Calculated properties

Compound & Symmetry & System & Functional & Remark & Result \\
\hline
gaseous AlMe2(OSiMe3) & - & name: dimethyl(trimethylsiloxo)aluminium & G0W0@ωB97X-D3(BJ)//ωB97X-D3(BJ) & not checked against measurements & negative of the energy of occupied level 8 relative to vacuum, counted from the highest, degenerate levels grouped 14.3 eV; negative of the energy of occupied level 9 relative to vacuum, counted from the highest, degenerate levels grouped 14.6 eV; negative of the energy of occupied level 10 relative to vacuum, counted from the highest, degenerate levels grouped 16.7 eV; negative of the energy of occupied level 11 relative to vacuum, counted from the highest, degenerate levels grouped 21.9 eV; negative of the energy of occupied level 12 relative to vacuum, counted from the highest, degenerate levels grouped 22.8 eV; negative of the energy of occupied level 13 relative to vacuum, counted from the highest, degenerate levels grouped 29.3 eV \\
GaInZnO$_{4}$ & R3m, #160 & Cr replacing Ga & DD-RSH-CAM & this method missed its lab check & highest stable charge q 2 e \\
bare NiSi(010), in the setting Pnma, whose b is the shortest axis & - & surface Ni atom (bonded to 3 Si, and to Si of the adsorbate; 0.1 Å below the adsorbate-free surface's top heavy atom) beside intact adsorbed SiH2, coverage 0.89 per nm² & r2SCAN+rVV10 & the thin slab distorts; the surface is metastable, as it has a lower form; at best metastable, as a reacted form is lower; a bond of the surface opens & minimum Ni–Si bond length 2.25 angstrom; d$_{max}$(Ni–Si) 2.29 angstrom; distance from surface Ni to the bonded Si atom of the adsorbate 2.27 angstrom \\
a-In–Ga–Zn–O with cation ratio In:Ga:Zn = 2:1:3 & - & O atom (bonded to 1 In and 2 Zn at 1.93 to 2.05 Å), defect-free, melt-quenched sample 4 & r2SCAN with semicore states & such values missed their lab check; a learned potential made the glass & C_Q(¹⁷O) 5.03 MHz \\
extra Ag atom in amorphous fluorosilicate glass (SiOF) with 7% F & - & lowest-energy site per supercell, averaged over supercells & r2SCAN+rVV10 on r2SCAN geometries & not checked against measurements; the glass is a bond-switching model & (0/+) donor level above the valence band 4.18 eV; (-/0) acceptor level above the valence band 5.27 eV \\
lone Y ad-atom on Ti(0001) & - & - & transition-state theory on RPBE with PBEsol's prefactor & the same calculation in r2SCAN+rVV10 missed its lab check on barriers; only a scale, as the barrier is under 3 kT & rate constant k$_{hop}$(25 °C) per path, easiest direction 1.1e+11 s⁻¹; rate constant k$_{hop}$(100 °C) per path, easiest direction 1.7e+11 s⁻¹; rate constant k$_{hop}$(250 °C) per path, easiest direction 2.9e+11 s⁻¹; rate constant k$_{hop}$(400 °C) per path, easiest direction 3.8e+11 s⁻¹ \\
isolated Ir adatom on clean β-Mo$_{2}$N(001) & - & - & transition-state theory on r2SCAN+rVV10 with rev-vdW-DF2's prefactor & this method missed its lab check on barriers; a lower route may have been missed; a lower site may have been missed; the adatom is metastable, as it's lower once it enters or rearranges the surface; the slab's magnetism may be an artefact & rate constant k$_{hop}$(25 °C) per path, easiest direction 3.1e-12 s⁻¹; rate constant k$_{hop}$(100 °C) per path, easiest direction 1.6e-07 s⁻¹; rate constant k$_{hop}$(250 °C) per path, easiest direction 0.039 s⁻¹; rate constant k$_{hop}$(400 °C) per path, easiest direction 38 s⁻¹ \\
a bilayer of GaSe-type GaInS2 (S-Ga-In-S from the bottom) on SnS2 sliding from AbC AccA to AbC BaaB stacking & - & sites lettered from the bottom, anions in capitals, strained to a common lattice & r2SCAN+rVV10 & not checked against measurements & in-plane lattice parameter a 3.682 angstrom; in-plane strain ε$_{xx}$ = ε$_{yy}$ of the SnS$_{2}$ layer 0.74 %; biaxial strain of the GaSe-type GaInS2 (S-Ga-In-S from the bottom) layer -0.74 %; magnitude of the electrostatic potential step across a lone GaSe-type GaInS2 layer on this lattice 0.437 V; change in the electrostatic potential jump, upper minus lower vacuum -40.7 mV; switchable out-of-plane polarization P_2D (half the absolute change in dipole per area) 0.180 pC/m \\
β-Si$_{3}$N$_{4}$(0001) surface with 6.0 F and 6.0 NH per nm² & - & Hf atom (bonded to 4 Br, and to F of the surface) of intact adsorbed HfBr4, surface coverage 0.67 nm⁻² & r2SCAN ΔSCF on r2SCAN+rVV10 geometries & not checked against measurements; less sure for a transition metal in a compound & hafnium 4f7/2 core-electron binding energy shift (ΔCEBE) from Hf bonded to 4 Br in gaseous HfBr$_{4}$ -1.01 eV; Hf 4f7/2 CLS in the initial-state approximation, relative to Hf bonded to 4 Br in an isolated HfBr$_{4}$ molecule -0.19 eV; screening contribution to the Hf 4f7/2 binding energy shift with respect to Hf bound to 4 Br atoms in gaseous HfBr$_{4}$ -0.82 eV \\
thermal ALD of Cu on Cu(111) from Cu(P(CH3)3)(acac), then CH3CH(CH3)OH & - & doses: 10 Pa for 2 s then 100 Pa for 10 s, with 5 s purges, acac: acetylacetonate & a mean-field microkinetic model on r2SCAN+rVV10//rev-vdW-DF2 (worse than guessing on published processes) & this model missed its lab check; the model has no sink for the precursor's carbon, so any that stays limits growth; unlimited, CVD-like growth from an endless supply of gas, with solid C favoured & net Cu deposition per ALD cycle at 200 °C 57000 atoms/nm²; net Cu deposition per ALD cycle at 300 °C 7400 atoms/nm² \\
hydrolysis of the B-O bond in B(OH)$_{2}$-OSi(OH)$_{3}$ (a borosilicate glass cluster model) by water in aqueous solution & - & in neat water with 6 additional explicit waters, associative route & ωB97M-V/SMD//B3LYP-D4 & this method missed its lab check & Gibbs energy of activation at 25 °C taken as the largest increase from the reactants or any preceding minimum 41.6 kJ/mol; log10 of the Eyring rate constant per bond (s⁻¹) in pure water at 25 °C 5.5 \\
a free-standing (001) film of 6 cation layers cut from polar orthorhombic (Pca21) ZrO2 & - & polar axis c, with 1 × (O added as a peroxide) on each face per 27 Å² cell, faces named by its polarization as cut & r2SCAN on r2SCAN+rVV10 geometries & not checked against measurements; the film left that phase as it relaxed, and what it became depends on the search & E$_{vac}$ at the face with positive polarisation charge referenced to E$_{vac}$ at the face with negative polarisation charge 0.00 eV \\
Ga$_{2}$O$_{3}$ with an amorphous structure & - & O atom (bonded to 3 Ga; 3.36 Å from the defect) at interstitial H (charge -1; as a hydroxyl; nearest metals Ga at 2.5 Å, Ga at 2.5 Å, Ga at 2.7 Å, Ga at 3.2 Å and Ga at 3.2 Å) & DFT-r2SCAN & such values missed their lab check; a learned potential made the glass; metals trap two of the electrons & C_Q(¹⁷O) 6.24 MHz; η$_{Q}$ 0.60 \\
net reaction Rh(CH$_{2}$CHCH$_{2}$)$_{3}$ (gas) + 17/2 O$_{3}$ (gas) ⟶ Rh (solid) + 9 CO$_{2}$ (gas) + 15/2 H$_{2}$O (gas) & - & - & CCSD(T) with measured sublimation enthalpies & - & Δ$_{r}$H(298 K) -71.08 eV \\
I atom adsorbed on Ru(0001) at a CO precoverage of 9.8 nm⁻² & - & A = 1.02 nm² & RPBE//rev-vdW-DF2 & the same calculation in rev-vdW-DF2 missed its lab check on clean surfaces & E$_{ads}$ (negative if bound) -1.75 eV; adsorption energy difference from the bare surface (positive if weaker) 1.23 eV \\
amorphous Y2O3 & - & one He atom, at one cell's bottleneck, in a ring of 3 Y and 3 O atoms, centred 1.93 Å from the nearest atom of the undisturbed glass, closest contact He to O 2.12 Å & PBE0-D3(BJ) on r2SCAN+rVV10 geometries & not checked against measurements; a learned potential made the glass & activation energy of permeability (peak of the lowest-barrier path across the glass, gas-phase reference) 1.37 eV; diffusion barrier (highest point on the lowest-barrier path through the glass, relative to the lowest-energy site) 1.15 eV \\
hydroxylated monoclinic HfO2(-111), with 2.3 terminal OH and 2.3 bridging OH per nm² & - & C atom (in C9H23HfN3; bonded to H, N and C) of the adsorbed product of the step O-Hf(NEtMe)3* + O → O-Hf(NEtMe)2(NMeCHMe)* + OH (earlier: Hf(NEtMe)4 binds at O-H and loses NEtMe as HNEtMe), coverage 0.76 per nm² & PBEsol ΔSCF on r2SCAN+rVV10 geometries & not checked against measurements; the product may have lower forms; about the mean of a spin-split line & C 1s CLS relative to C bonded to 2 H, one N and one C in an isolated Hf(NEtMe)4 molecule -1.26 eV \\
acid hydrolysis of the Zn–Se bond in the ZnSe cluster model Zn(OH)(H$_{2}$O)$_{2}$-SeH by aqueous H$_{3}$O⁺ & - & 3 additional explicit water molecules, 1 M etchant, hydrolysis & ωB97M-V/C-PCM//B3LYP-D4 & this method missed its lab check; includes the metal's uptake of water; the metal may hold too few waters & ΔG of the reactant complex vs. separated reactants (25 °C) -55.2 kJ/mol; Gibbs free energy of activation for Zn–Se bond cleavage at 25 °C relative to the separated reactants -4.4 kJ/mol; ΔG of the product complex vs. separated reactants (25 °C) -24.7 kJ/mol \\
Al$_{2}$MgO$_{4}$ spinel & - & Pt replacing Mg & DD-RSH-CAM & spin-orbit coupling matters here, and is left out; less sure for a partly filled d or f shell; the host's gap may be too wide & (+/3+) transition level above the valence band 1.74 eV; (+/3+) transition level below the conduction band 7.50 eV; (0/+) donor level above the valence band 4.14 eV; (0/+) donor level below the conduction band 5.10 eV; (-/0) acceptor level above the valence band 5.93 eV; (-/0) acceptor level below the conduction band 3.31 eV \\
clean 2×1-reconstructed Si(001) surface & - & band of the scissor of BH2 bonded to Si and Sn (one mode per cell) at the reacting site after the step BH3(g) → BH2* + H* (at the two atoms of one dimer (bare Si and bare Sn)), simulation cell of 2.4 nm² & DFT-PBEsol & not checked against measurements; the product may have lower forms & per-cell infrared absorption intensity for light polarized normal to the surface 7.1 km/mol \\
HfZrO4 & Pc & N on O's site next to Si on Hf's site, polar orthorhombic phase, Hf and Zr in alternate (001) planes, charge +2, spin 1/2, on the O site with 2 Hf and 2 Zr at a mean 2.19 Å, about C1 symmetry, nucleus: Zr with 6 O at 2.00 to 2.17 Å and 1 N at 2.39 Å, 2.39 Å from the atom with the most spin & DFT-HSE06 & - & C$_{Q}$(⁹¹Zr) 34.9 MHz; quadrupolar asymmetry parameter η$_{Q}$ 0.80; Voronoi atomic spin population ρ -0.005 electrons; integrated s spin density inside the atomic PAW sphere -0.001 electrons; atomic d spin population ρ$_{d}$ (PAW sphere) -0.003 electrons \\
bixbyite In2O3 & Ia-3 & N on O's site next to Ti on In's site, charge +2, C1 symmetry & PBEsol at r2SCAN's lattice & - & d(N–O) at the defect 1.484 angstrom \\
isolated Ti adatom at the B-type step (triangular microfacet) on Pd(111) & - & - & transition-state theory on r2SCAN+rVV10 with PBEsol's prefactor & this method missed its lab check on barriers; the adatom is metastable, as it's lower once it enters or rearranges the surface; the slab's magnetism may be an artefact & per-path rate constant for adatom hopping on the terrace at 25 °C 7.2e+10 s⁻¹; per-path rate constant for adatom hopping on the terrace at 100 °C 1.6e+11 s⁻¹ \\
wurtzite GaN & P6$_{3}$mc, #186 & complex formed by S replacing N and a Ga-site vacancy, spin-polarized, total moment 3 μB at charge state +1 and 2 μB at charge state 0, not the lowest-energy structure but a metastable one at charge state 0 & DFT-r2SCAN & the spin is unsure; such barriers missed their lab check, and real ones can be far lower & Marcus barrier height for hole trapping at the defect with charge 0 0.03 eV \\